- ZnPd$_4$Sc$_2$Y (R$\bar{3}$m), lithium substitutional on zinc, 1 in 4: HSE06 hybrid DFT density of states within about 0.4 eV of the Fermi level 0.484 states/eV per atom
- Mg$_2$PN$_3$ (Cmc2$_1$), gold substitutional on phosphorus, 16.7% Au: r2SCAN meta-GGA net spin moment of the cell 2 μB, largest spin moment on one atom 0.453 μB
- Al$_2$Ni$_3$Co$_2$(100) surface (C2/m), 3.7 Å film: HISS calculated band gap 0.00 eV
- InBiTe (Pnma): DFT-LDA calculated widest gap near the Fermi level 0.465 eV, calculated gap between filled and empty levels 0.465 eV
- Ru2Rh2NiAl5 (P4mm): PET-OMat-S (machine-learned potential) bulk modulus 184 GPa
- Pd$_4$PtTa$_2$(100) surface (C2/m), 13.3 Å film: SOGGA (remark: doubtful: it includes the strain energy of another functional's geometry) surface energy 2.52 J/m2
- AgPt$_2$Hf (P4/mmm), neutral carbon at an interstitial site, 32-atom cell, from the pure elements: r2SCAN+rVV10 (remark: doubtful: it includes the strain energy of another functional's geometry) formation energy 2.30 eV
- ordered NbAs$_{0.25}$P$_{0.75}$ (Cm), neutral niobium vacancy (site 1 of 8), 32-atom cell, from the pure elements: r2SCAN meta-GGA formation energy 4.32 eV
- SnNb$_2$(001) surface (I4/mmm), 18.1 Å film: r2SCAN meta-GGA work function 3.62 eV
- Mo$_4$W$_2$Nb (I4mm): PET-OMat-S (machine-learned potential) volume 16.2 Å³/atom
- AlCuNiZr(11$\bar{2}$0) surface (P$\bar{6}$m2), 10.3 Å film: MACE-MPA-0 (machine-learned potential) surface energy 1.77 J/m2
- BiAg$_5$Ba$_2$S$_6$ (C2/m): DFT (PBEsol) shear modulus (Hill average) 22.16 GPa, Young's modulus (Hill average) 59.25 GPa, Poisson's ratio (Hill average) 0.337
- SnZnRhRu (F$\bar{4}$3m): HISS+SOC calculated band gap 0.00 eV
- Co$_6$ScGe$_6$(10$\bar{1}$1) surface (P6/mmm), 3.8 Å film: HSE06 hybrid DFT density of states within about 0.2 eV of the Fermi level 0.376 states/eV per atom
- InIrY$_4$ (F$\bar{4}$3m), ruthenium substitutional on iridium, 1 in 4: HSE06 hybrid DFT density of states within about 0.4 eV of the Fermi level 0.607 states/eV per atom
- CaYRh4Ge4 (Cmmm, No. 65): vdW-DF density of states within about 0.4 eV of the Fermi level 0.463 states/eV per atom
- Cd$_2$MgS$_3$ (Cm), neutral sulfur vacancy (site 2 of 6), 36-atom cell: r2SCAN meta-GGA mean outward shift of the defect site's first shell of neighbours -0.112 Å, largest shift of a host atom 1.195 Å
- Ba3Rh3CuIr2Sn6 (F222): r2SCAN meta-GGA mean distance from Cu to its 4 nearest neighbours 2.579 Å
- Mo$_6$Nb$_5$Ti (Immm), neutral niobium vacancy (site 2 of 3), 24-atom cell: r2SCAN+SOC density of states within about 0.4 eV of the Fermi level 0.928 states/eV per atom
- MoZrTi$_2$Te$_8$ (P2/m), two-dimensional structure, 1 layer: r2SCAN+rVV10 (remark: not the ground state) work function 5.02 eV
- Ga$_2$B$_2$As$_3$Sb (P1): r2SCAN meta-GGA lattice constant a 3.739 Å, lattice constant b 6.536 Å, lattice constant c 6.633 Å, density 5.505 g/cm³, mean distance to the nearest neighbour 2.210 Å, mean distance from Ga to its 4 nearest neighbours 2.460 Å
- Ir2Ni5Ga (Fmmm): DFT (PBEsol) lowest optical phonon at the zone centre (negative if imaginary) 112.4 cm⁻¹
- Pd2SeS3 (Pc), sheet, 3 layers: r2SCAN+rVV10 cleavage energy 0.49 J/m2
- CuSnBiSe3 (P21/m), neutral Cu-on-Sn antisite, 24-atom cell: r2SCAN+rVV10 net spin moment of the cell 1 μB, largest spin moment on one atom 0.225 μB
- In2GaAl4P7 (Imm2), Tl substituting for In, 1 in 4: r2SCAN+rVV10 substitution energy 1.09 eV
- Ti7Rh (Immm), (100) surface, 6.1 Å film: DFT (PBEsol) calculated band gap 0.00 eV
- zinc indium selenide (P$\bar{4}$2m): vdW-DF-C09 shear modulus (Hill average) 20.06 GPa, Young's modulus (Hill average) 52.17 GPa, elastic constant C11 58.73 GPa, elastic constant C12 35.21 GPa, elastic constant C13 36.12 GPa, elastic constant C33 59.08 GPa
- PdCs$_2$Te$_2$(010) surface (Immm), 8.2 Å film: DFT-LDA ionization potential 3.63 eV
- Sc3Ag2Ga4 (C2/m): HISS density of states within about 0.2 eV of the Fermi level 0.389 states/eV per atom
- WTiSiGe3 (C2), (100) surface, 8.4 Å film: r2SCAN meta-GGA surface energy 1.40 J/m2
- In$_2$Pt (Fm$\bar{3}$m), tantalum substitutional on indium, 12.5% Ta: MS2 (remark: doubtful: the k-mesh, or the interpolation on it, may be too coarse) density of states within about 0.4 eV of the Fermi level 0.388 states/eV per atom
- CrRu5Al4 (P4/mmm), (101) surface, 11.6 Å film: r2SCAN meta-GGA (remark: doubtful) magnetic moment 0.22 μB/atom